r2SCAN meta-GGA run on η-Co3Mo3C finished: log moment slope with log volume = 2.17, hydrostatic bulk modulus = 247 GPa
r2SCAN meta-GGA run on orthorhombic Al3Pd2Ca3 (Pnma) finished: mean Bader basin volume (Ca) = 15.0 Å³, mean Bader basin volume (Pd) = 35.9 Å³, mean Bader basin volume (Al) = 21.5 Å³
r2SCAN meta-GGA run on tetragonal ZnPt6Sc (P4/mmm) finished: nearest neighbours (Pt–Pt) = 2.75 Å, nearest neighbours (Pt–Zn) = 2.75 Å, nearest neighbours (Sc–Pt) = 2.79 Å
r2SCAN meta-GGA run on cubic AuBa2 (Fm-3m) finished: energy of formation = -0.5 eV/atom
r2SCAN+U+rVV10 run on monoclinic VAgNaBr6 (C2) finished: energy of formation = -0.9 eV/atom
r2SCAN meta-GGA run on monoclinic ordered PdSn0.5Si0.5 (P21/m) finished: field gradient Vzz (Sn) = -6.64 ×10²¹ V/m², field gradient's asymmetry (Sn) = 0.26, field gradient Vzz (Si) = -2.20 ×10²¹ V/m², field gradient's asymmetry (Si) = 0.68
r2SCAN meta-GGA run on cubic Co22B6Sb (Fm-3m) finished: states at the Fermi level = 0.53 per eV per atom
r2SCAN meta-GGA run on tetragonal InRh2NiC (P4/mmm) finished: mean interband ε2 from 800 to 2500 nm = 29
r2SCAN meta-GGA run on monoclinic WNbSi4 (C2/m) finished: absorption of a small sphere in water (400 to 700 nm) = 6.4 μm²/μm³, absorption of a small sphere in water (700 to 1350 nm) = 5.6 μm²/μm³
HSE06 hybrid DFT run on NaMg(SO4)F·2H2O (P21/m) finished: calculated least direct gap = 7.30 eV, calculated band gap with spin-orbit coupling = 7.20 eV
r2SCAN meta-GGA run on trigonal Cd2SrBaO2S2 (P3m1) finished: mean electron mass = 0.28 m_e
r2SCAN meta-GGA run on trigonal Ga3Cu8Sc (P3m1) finished: resistivity times mean free path along worst axis = 22.3 ×10⁻¹⁶ Ω m²
r2SCAN meta-GGA run on tetragonal Fe3Ho2Si5 (P4/mnc) finished: bulk modulus = 138 GPa
r2SCAN meta-GGA run on orthorhombic CoZr2B6 (Pbam) finished: log moment slope with log volume = 3.53, hydrostatic bulk modulus = 232 GPa
r2SCAN meta-GGA run on VPd2Au2 (I4/mmm) finished: field gradient Vzz (V) = 2.72 ×10²¹ V/m², field gradient's asymmetry (V) = 0.64, quadrupole coupling size (V) = 3.41 MHz, highest NQR line (V) = 0.700 MHz, field gradient Vzz (Pd) = -1.64 ×10²¹ V/m², field gradient's asymmetry (Pd) = 0.74
r2SCAN+U+rVV10 run on trigonal AcMnCsBr6 (P-31c) finished: band centre from the valence band top (filled shells, Ac 5f) = -1.21 eV, electrons per atom (filled shells, Br 4p) = 5.5, band centre from the valence band top (filled shells, Br 4p) = -1.43 eV
r2SCAN meta-GGA run on monoclinic Pd8Fe2Sc (C2/m) finished: states at the Fermi level = 0.50 per eV per atom
r2SCAN+rVV10 run on rhombohedral Cr3MnTe8 (R-3m) finished: resistivity times mean free path along worst axis = 52.0 ×10⁻¹⁶ Ω m², spin polarisation of current = -3 %
r2SCAN meta-GGA run on Y3Rh2AgIn3 (P-62m) finished: unscreened plasma energy of free electrons = 4.11 eV, least unscreened plasma energy over polarisations = 3.41 eV, lowest plasmon = 12.20 eV, plasmonic quality −ε1/ε2 at 633 nm = 0.02, sunlight absorbed by an opaque piece = 41 %, daylight through a 10 nm film = 25 %
r2SCAN+rVV10 run on orthorhombic InBa3P3 (Cmce) finished: bulk over shear modulus = 2.44, longitudinal sound speed = 3.86 km/s, transverse sound speed = 1.99 km/s, mean sound speed = 2.22 km/s, Debye temperature = 208 K, minimum lattice thermal conductivity = 0.43 W/(m K)
r2SCAN+rVV10 run on orthorhombic ordered KI0.25Br0.75 (Cmmm) finished: electron mass (along a) = 0.38 m_e, electron mass (along b) = 0.38 m_e, electron mass (along c) = 0.39 m_e
r2SCAN meta-GGA run on monoclinic Mg2SbH (P21/m) finished: electrons per atom (filled shells, Sb 5s) = 1.8, band centre from the valence band top (filled shells, Sb 5s) = -8.78 eV, electrons per atom (filled shells, Sb 5p) = 5.0, band centre from the valence band top (filled shells, Sb 5p) = -1.70 eV, electrons per atom (filled shells, H 1s) = 1.7, band centre from the valence band top (filled shells, H 1s) = -4.00 eV
r2SCAN meta-GGA run on rhombohedral AlZn2Pd4La (R-3m) finished: plasma frequency = 4.94 eV, rms Fermi velocity = 6.20 ×10⁵ m/s, resistivity times mean free path = 13.6 ×10⁻¹⁶ Ω m², lowest plasma frequency = 4.31 eV, highest plasma frequency = 5.23 eV, resistivity times mean free path along best axis = 12.2 ×10⁻¹⁶ Ω m²
r2SCAN+U run on tetragonal IrCrSbO6 (P42nm) finished: effective density of valence states at 300 K = 2.8e+20 per cm³, distance to the next valence band of its spin = 0.00 eV, distance to the valence top of the other spin = 0.30 eV